- NbW$_{5}$Mo$_{2}$ [P4/mmm]: MS-B86bl electronic density of states near the Fermi level (within about 0.4 eV) 0.447 states/eV per atom